Calculated properties

Compound; Space group; System; Functional; Result; expt.
Al4B3As7; R3m; on the lattice of Ga4B3As7; r²SCAN; "nearest-neighbor distance averaged over all atoms 2.214 Å; average Al-site bond length (4 nearest neighbors) 2.381 Å"; -
bismuth telluride (Bi2Te3); Fdd2; -; HSE; calculated minimum vertical band gap 0.774 eV; Bi2Te3 (R-3m): smallest direct gap = 0.18 eV
PbNi2F6; P-31m; -; r²SCAN+rVV10; "hole effective mass (harmonic mean over directions) 2.337 mₑ; maximum site-projected spin moment 1.751 μ_B"; -
anatase-type tin dioxide; -; -; HSE; E_f -1.62 eV/atom; SnO2 (rutile, P42/mnm): formation enthalpy = -138.8 kcal/mol
Zr2WRu3Si3; Amm2; (001) biaxial strain, ε = -1.5%; MACE-MPA-0 (machine-learned potential); mean atomic volume 15.0 A^3/atom; -
ErFeGa5; P4/mmm; -; GGA-PBEsol; mean atomic volume 16.4 A^3/atom; -
ordered MnGaAl0.5In0.5; Pmm2; Pmm2 ordering, 100% unlike pairs; GGA-PBEsol; "density 6.515 g/cm³; nearest-neighbor distance averaged over all atoms 2.517 Å"; -
MnFe4Pt3; Pm; (001) biaxial strain, ε = -1%; HSE; calculated band-gap energy 0.00 eV; -
CuCoSnSe4; Imma; -; MACE-MPA-0 (machine-learned potential); mean atomic volume 21.1 A^3/atom; -
C6H9InF3NO; P21/c; -; r²SCAN+D3(BJ); "density 2.230 g/cm³; nearest-neighbor distance averaged over all atoms 1.262 Å; lattice parameter along the a axis 7.890 Å; cell parameter along the c axis 12.28 Å; average In-site bond length (4 nearest neighbors) 2.083 Å"; -
Fe3ZnCd2; P4/mmm; -; DFT-LDA; "orbital magnetic moment of the most magnetic element 0.073 μ_B; Poisson's ratio from the Hill-averaged bulk and shear moduli 0.324; aggregate compressional wave velocity VP 4.985 km s⁻¹; speed of sound (shear waves, polycrystal) 2.546 km s⁻¹; Debye characteristic temperature from elastic data 356.4 K"; -
stannite-type copper cadmium tin sulfide; -; +0.5% axial strain in the [100] direction; MACE-MPA-0+D3(BJ) (machine-learned potential); "strain energy per atom 0.052 meV/atom; uniaxial stress (+ tensile, − compressive) 0.162 GPa"; -
Sr3Al3Ge2NbO14; P321; -; MACE-MPA-0 (machine-learned potential); "elastic stiffness constant C44 51.13 GPa; Poisson's ratio from the Hill-averaged bulk and shear moduli 0.289; aggregate compressional wave velocity VP 5.971 km s⁻¹; speed of sound (shear waves, polycrystal) 3.252 km s⁻¹; Debye characteristic temperature from elastic data 451.5 K"; -
C2H4N2S2; P2_1/c; at 1 gigapascals; GW (G₀W₀@r²SCAN); calculated minimum vertical band gap 4.101 eV; -
BaCu2Bi4; Cmmm; -0.8% biaxial strain in the (010) plane; rev-vdW-DF2; "DOS near EF (about ±0.2 eV) 0.510 states/eV per atom; strain energy per atom 1.016 meV/atom; half-trace of the in-plane stress tensor (compression negative) -0.694 GPa"; -
indium phosphide (InP); -; -; GGA-PBEsol; calculated minimum vertical band gap 0.591 eV; band gap = 1.35 eV (sphalerite, at Γ)
La3AuN3; P4/mmm; -; r²SCAN; mean atomic volume 18.5 A^3/atom; -
Zr2PdAuGa2; P-3m1; P-3m1 ordering, 25% unlike pairs; GGA-PBEsol; "lattice parameter along the a axis 4.454 Å; cell parameter along the c axis 12.03 Å; density 10.05 g/cm³; nearest-neighbor distance averaged over all atoms 2.688 Å"; -
LaBi2; Cmmm; -; SevenNet-l3i5 (machine-learned potential); B0 51 GPa; -
Pd4Ag5; C2/m; (001) biaxial strain, ε = -0.75%; PET-MAD-S 1.6 (machine-learned potential); "strain energy per atom 0.974 meV/atom; half-trace of the in-plane stress tensor (compression negative) -1.295 GPa"; -
Pb2CaNAs; P4/mmm; -; PET-OMat-S (machine-learned potential); "VRH shear modulus G 16.92 GPa; Hill-averaged Young's modulus 45.95 GPa; elastic stiffness constant C11 76.35 GPa; elastic stiffness constant C12 41.75 GPa; elastic stiffness constant C13 35.75 GPa; elastic stiffness constant C33 107.8 GPa"; -
LuFeSi; Pnma; -; r²SCAN; mean atomic volume 15.5 A^3/atom; -
SnSi2C2; R3m; -; TM; calculated band-gap energy 0.00 eV; -
Hg4Zn2Se5Te; P3m1; -; PET-MAD-S 1.6 (machine-learned potential); mean atomic volume 28.3 A^3/atom; -